Calculated properties

Calculations on dissociation of adsorbed Si₂H₆ into 2 adsorbed SiH₃ on Mo(321) at a Br precoverage of 6.3 nm⁻² (simulation cell of 1.11 nm² in the surface plane) with harmonic transition-state theory on optB88-vdW//rev-vdW-DF2 (remark: the same calculation in rev-vdW-DF2 missed its lab check on clean surfaces' barriers; the layer rearranges into a higher form than its reference, and a lower one may exist; the barrier may be far too high, as the path may not begin at the reactant's lowest pose; only an estimate, as no saddle converged) yield a log10 of the backward rate constant in s⁻¹ (300 °C, per site at unit coverages) of -9.8.

Calculations on the surface reaction H₂(ad) → 2 H(ad) on Ru(0001) with coadsorbed C₂H₅ (5.9 nm⁻²) (simulation cell of 1.02 nm² in the surface plane) with r2SCAN+rVV10//rev-vdW-DF2 (remark: the same calculation in rev-vdW-DF2 missed its lab check on clean surfaces' barriers; no saddle, as the path falls straight to the products; the top lies below the separated reactants or products) yield an energy of the proposed path's top above the separately adsorbed products of 1.15 eV.

Calculations on an individual Zr atom on the (0001) surface of Os with transition-state theory on r2SCAN+rVV10 (remark: this method missed its lab check on barriers) yield a rate per path of hopping in the easiest direction (25 °C) of 130000 s⁻¹, a rate per path of hopping in the easiest direction (100 °C) of 3.9e+06 s⁻¹, a rate per path of hopping in the easiest direction (250 °C) of 1.8e+08 s⁻¹ and a rate per path of hopping in the easiest direction (400 °C) of 1.5e+09 s⁻¹.

Calculations on the reaction N-H* + SiH3Me → N-SiH2Me* + H2 (first ligand exchange) on β-Si₃N₄(0001) (NH₂: 6.0/nm², NH: 6.0/nm²) (periodic cell with a 1.50 nm² cross section) with RPBE//r2SCAN+rVV10 (remark: r2SCAN+rVV10 missed its lab check on barriers) yield an activation barrier (from the adsorbed state) of 1.72 eV, a transition-state energy (relative to the separated reactants) of 1.85 eV, a reverse barrier (from the adsorbed products) of 2.02 eV and an overall barrier (largest rise from any state to a later one, desorption included) of 1.85 eV.

Calculations on the gas-phase dissociative ionization e⁻ + YCl2(NMe2) → YCl2 + NMe2⁺ (rearranged) + 2 e⁻ with r2SCAN-D4//ωB97X-D3(BJ) (remark: not checked against measurements) yield a thermochemical threshold energy at 0 K of 9.60 eV.

Calculations on a vacancy of O at the head-to-tail 90° domain wall on (011) in polar orthorhombic (Pca21) Hf0.5Zr0.5O2 (a twin that exchanges b and c, by the operation (a,c,b), cations ordered in planes that alternate along a, charge 0, defect at (0.25, 0.75, 0.75) of the non-polar parent's cell, 3-fold O site, one defect per 75 Å² of wall) with r2SCAN on r2SCAN+rVV10 geometries (remark: not checked against measurements; the wall slides freely from some places) yield a binding energy to the wall (positive if they attract) of 0.249 eV.

With LAK on r2SCAN geometries, we obtain for an O atom (bonded to 2 In and 2 Zn; 2.75 Å from the defect) at an O vacancy (charge 0; the missing O was bonded to 1 In and 3 Zn; nearest metals In at 1.8 Å, Zn at 1.9 Å, Zn at 2.1 Å, Zn at 2.7 Å and Zn at 3.7 Å) in amorphous In-Ga-Zn oxide (In:Ga:Zn = 5:1:6) (remark: such values missed their lab check; a learned potential made the glass) a quadrupole coupling C_Q of ¹⁷O of -1.83 MHz.

Calculations on an O atom (bonded to 2 In and 1 Ga; 2.69 Å from the defect) at an O vacancy (charge +2; the missing O was bonded to 1 In and 2 Ga; nearest metals Ga at 2.1 Å, In at 2.3 Å, Ga at 3.1 Å, Ga at 3.5 Å and In at 3.6 Å) in indium gallium oxide (amorphous, 1 In per 5 Ga) with HSE06 on r2SCAN geometries (remark: such values missed their lab check; a learned potential made the glass) yield a quadrupole coupling C_Q of ¹⁷O of -5.66 MHz.

Calculations on a Ga atom (neighbours O at 1.84, 1.86, 1.87 and 1.89 Å; nearest metal In at 2.96 Å) in amorphous multicomponent oxide with In, Ga and Zn cations in a mole ratio of 2:1:2 (defect-free, melt-quenched sample 5) with HSE06 ΔSCF on r2SCAN geometries (remark: not checked against measurements; a learned potential made the glass) yield a core-level Ga 2p binding-energy shift (relative to its element's mean in the defect-free film) of -0.02 eV.

Calculations on gaseous SnH2Me2 (name: dihydridodimethyltin) with binary-encounter-Bethe (BEB) theory on G0W0 levels//ωB97X-D3(BJ) (remark: not checked against measurements) yield an electron-impact ionization rate coefficient (Maxwellian electrons, kT = 2 eV) of 2.9e-16 m³/s, an electron-impact ionization rate coefficient (Maxwellian electrons, kT = 3 eV) of 2.5e-15 m³/s, an electron-impact ionization rate coefficient (Maxwellian electrons, kT = 5 eV) of 1.7e-14 m³/s and an electron-impact ionization rate coefficient (Maxwellian electrons, kT = 10 eV) of 8.7e-14 m³/s.

With r2SCAN+rVV10, we obtain for one Kr atom in Y₂Si₂O₇ (amorphous) (guest in the most stable position of one cell, its centre 2.44 Å from the nearest atom of the empty glass, nearest guest–host pair Kr–O at 2.82 Å) (remark: not checked against measurements; a learned potential made the glass; bonds of the glass change) a solution energy (from the free gas, negative if bound) of 0.86 eV and a zero-point correction to the solution energy of 0.02 eV.

Calculations on EtOH adsorbed on GaN(0001), with three F for every four top Ga atoms (undissociated, 0.95 molecules/nm²) with r2SCAN+rVV10 (remark: not checked against measurements; the slab has an unscreened polarization field; a bond of the surface opens) yield an adsorption energy (negative if bound) of -2.11 eV.

With r2SCAN+rVV10, we obtain for the etch step (*O)3Si(OCH3) + HF(g) + HF(g) → (*O)2SiF(OCH3) + *OH + HF(g) (HF breaking the Si-O back bond, with a second HF as the proton's relay) on (101) α-cristobalite SiO₂ bearing 4.9 OCH₃ groups per nm² (periodic slab with a lateral area of 1.63 nm²) a length of the new Si-F bond in the product of 1.60 Å and a length of the new O-H bond in the product of 0.96 Å.

Calculations on the CH₂NH₂* → CH₂NH* + H* step on a θ-CuAl₂(101) slab with mixed Al/Cu termination with harmonic transition-state theory on optB88-vdW//rev-vdW-DF2 (remark: the same calculation in rev-vdW-DF2 missed its lab check on barriers) yield a log10 of the forward rate constant in s⁻¹ (200 °C) of 3.0, a log10 of the forward rate constant in s⁻¹ (300 °C) of 4.8, a log10 of the forward rate constant in s⁻¹ (400 °C) of 6.1 and a log10 of the backward rate constant in s⁻¹ (300 °C, per site at unit coverages) of 3.0.

With DFT-r2SCAN, we obtain for B on Al's site next to a vacancy of N in wurtzite AlN in P63mc (net spin 0 μB at charge +3 and 1 μB at charge +2) (remark: this method missed its lab check) a transition level above valence band (+3/+2) of 0.69 eV and a transition level below conduction band (+3/+2) of 4.21 eV.

With harmonic transition-state theory on r2SCAN+rVV10//rev-vdW-DF2, we obtain for the reaction Si2H6* → 2 SiH3* on Ni/Si-terminated NiSi(111) precovered with 1.9 (EtCp) per nm² (simulation cell of 1.54 nm² in the surface plane) (remark: the same calculation in rev-vdW-DF2 missed its lab check on clean surfaces' barriers; the barrier may be far too high, as the top wasn't joined to the reactant; no saddle, as the path falls straight to the products) a log10 of the forward rate constant in s⁻¹ (200 °C) of 8.8, a log10 of the forward rate constant in s⁻¹ (300 °C) of 9.0, a log10 of the forward rate constant in s⁻¹ (400 °C) of 9.1 and a log10 of the backward rate constant in s⁻¹ (300 °C, per site at unit coverages) of -3.7.

Calculations on MoO₂Cl₂* → MoO₂Cl* + Cl* on H-precovered, Si-terminated Mo₃Si(110) (14.8 H/nm²) (simulation cell of 1.35 nm² in the surface plane) with harmonic transition-state theory on r2SCAN+rVV10//rev-vdW-DF2 (remark: the same calculation in rev-vdW-DF2 missed its lab check on clean surfaces' barriers; the layer rearranges into a higher form than its reference, and a lower one may exist; an adsorbed state may be short-lived; may be too fast, as any rise to the separated fragments isn't counted) yield a log10 of the forward rate constant in s⁻¹ (200 °C) of 7.4, a log10 of the forward rate constant in s⁻¹ (300 °C) of 8.3 and a log10 of the forward rate constant in s⁻¹ (400 °C) of 9.0.

With LAK ΔSCF on r2SCAN geometries, we obtain for an O atom (neighbours Ga at 1.87 Å (which has 4 O), Ga at 1.88 Å (4 O), Ga at 1.91 Å (4 O)) in amorphous In-Ga oxide (In:Ga = 1:2) (defect-free, quenched sample 5) (remark: not checked against measurements; a learned potential made the glass) a core-level O 1s binding-energy shift (relative to its element's mean in the defect-free film) of 0.63 eV.

Calculations on the recoil ejection of Si from the surface of silicon (100)-(2×1) whose dimers each carry one NH₂ and one hydrogen, with all NH₂ on one side of the row (kick along the outward normal to Si, 4 Si-Si bonds to the surface, 3.49 Å below the highest atom, 1.18 nm² cell at 0 K) with r2SCAN molecular dynamics (remark: this method missed its lab check on differences between elements' cohesive energies; it passes close to another atom) yield a threshold recoil energy of 12.8 eV and a ratio of the threshold recoil energy to the frozen-atom removal energy of 1.44.

Calculations on non-polar orthorhombic (Pbcn) Hf0.5Zr0.5O2 with Se on 1.56% of the anion sites (cell and ions relaxed to zero stress, single Hf₁₆Zr₁₆O₆₃Se SQS cell) with r2SCAN+rVV10 (remark: not checked against measurements) yield a shortest edge of the pseudocubic cell of 4.990 Å, a middle edge of the pseudocubic cell of 5.211 Å and a longest edge of the pseudocubic cell of 5.675 Å.

Calculations on a regular Ga atom (as a self-trapping site) near the interface of amorphous Al2O3 on amorphous InGa3Zn2O8 (4.1 Å into the amorphous InGa3Zn2O8 from interface 1, at a site bonded to 4 O) with DFT-HSE06 (remark: one site in one model; shallow levels aren't counted) yield a stable charge across the gap of amorphous InGa3Zn2O8 of 0.00 e.

Calculations on BCl3 adsorbed on bare rutile GeO2(110) (coverage 0.93 per nm², reacted: split into BCl2 (on O) and Cl (on Ge), 1 B-Cl bond opened) with HSE06-D3//r2SCAN+rVV10 (remark: not checked against measurements; depends on the slab's thickness; other products may be lower) yield a reactive adsorption energy from the gas (negative if exothermic) of -2.09 eV.

With PBEsol on r2SCAN geometries, we obtain for an excess W atom in non-crystalline GeS₂ (q = 0, average of the lowest-energy sites of the cells) (remark: not checked against measurements; a learned potential made the glass; the guest binds to a flaw of the glass in some cells) a solution energy (against bulk W) of -1.13 eV and a solution energy (against a free W atom) of -10.28 eV.

Calculations on the H₂ adsorbate on the Al₃Sc(111) slab with mixed Al–Sc termination and a pre-existing Cl adlayer of 8.6 atoms/nm² (simulation cell of 1.16 nm² in the surface plane) with optB88-vdW//rev-vdW-DF2 (remark: the same calculation in rev-vdW-DF2 missed its lab check on clean surfaces; it binds differently on the clean surface) yield a change in adsorption energy from the clean surface (positive if weaker) of 0.19 eV.

Calculations on Re incorporated on the Zn sublattice (Re(Zn)) in cubic ordered ZnSe₀.₂₅S₀.₇₅ in P-43m (ordered alloy) with DD-RSH-CAM yield an emission width at 300 K (electron capture at charge +2) of 0.30 eV.

With DFT-PBEsol, we obtain for a single adatom of Os on a one-layer-thick WSe₂ sheet (remark: the same calculation in r2SCAN+rVV10 missed its lab check on barriers; the adatom is metastable, as it's lower once it enters or rearranges the surface; assumes that the spin changes freely along the path) a hopping diffusion barrier in the easiest direction of 1.629 eV.

Calculations on an ordered monolayer of the phosphonic acid C8H19O3P (R-PO(OH)2 → RPO3H* + ½ H2, R = octyl) on bare (111)-oriented platinum surface (1-molecule cell, 3.75 molecules/nm²) with optB88-vdW on rev-vdW-DF2 geometries (remark: not checked against measurements) yield a reaction energy per molecule (from the uncoated surface and the gas, negative if favourable) of -1.83 eV.

With LAK ΔSCF on r2SCAN geometries, we obtain for an N atom (bonded to 3 Ti at 2.13 to 2.16 Å and 2 Zr at 2.17 to 2.28 Å; 2.9 Å from the defect's centre; 1.3 Å outside the electrode's outer plane that the polarization points towards) at F on O's site (1.1 Å outside the electrode's outer plane that the polarization points towards) in a stack of o-Hf₀.₅Zr₀.₅O₂ layer with a TiN(111) electrode on each side (remark: atoms' shifts narrowly missed their lab check; one small model of the interface; includes a wider rearrangement of the stack; atoms move off their sites; the stack's own moments are left out) a core-level N 1s binding-energy shift (relative to the same atom without the defect) of -0.61 eV.

Calculations on an O atom (bonded to 3 Zn; 2.98 Å from the defect) at an O vacancy with one H 2.9 Å away (charge -1; as H on metal; the missing O was bonded to 4 Zn; the metals nearest to the vacant site are Zn at 1.1 Å, Zn at 1.6 Å, Zn at 2.2 Å, Zn at 3.2 Å and Zn at 3.3 Å) in amorphous multicomponent oxide with In, Ga and Zn cations in a mole ratio of 1:1:4 with LAK on r2SCAN geometries (remark: such values missed their lab check; a learned potential made the glass; metals trap two of the electrons, and in HSE06 such forms are almost never as stable as charge +1; includes a lasting rearrangement of the glass) yield a quadrupole coupling C_Q of ¹⁷O of 4.03 MHz.

With r2SCAN with HSE06 band edges, we obtain for Si incorporated on the In sublattice (Si(In)) in tetragonal ordered In₀.₅Al₀.₅P in P-4m2 (under the most favourable growth conditions for the dopant, Δμ_Si = 0 eV and Δμ_In = -0.39 eV relative to the elemental phases) (remark: not checked against measurements) a formation energy with Fermi level at valence band top (charge +1) of -0.91 eV, a formation energy with Fermi level at valence band top (charge -1) of 3.63 eV and a formation energy with Fermi level in mid gap of 0.22 eV.

Calculations on the aqueous [Bi(C₅H₇O₂)(OH)(H₂O)₂]⁺ ion (roughly square pyramidal, singlet, ligand bound by 2 carbonyl O; ligand, in any protonation state: acetylacetonate) with ωB97M-V/SMD//B3LYP-D4 with 12 explicit outer waters yield a total intrinsic atomic orbital charge on the outer waters of 0.09 e.

With LAK on r2SCAN geometries, we obtain for an O atom (bonded to 2 In and 1 Ga at 1.84 to 2.10 Å) in amorphous In-Ga-Zn oxide (In:Ga:Zn = 4:1:1) (defect-free, quenched sample 5) (remark: such values missed their lab check; a learned potential made the glass) a quadrupole coupling C_Q of ¹⁷O of 5.73 MHz.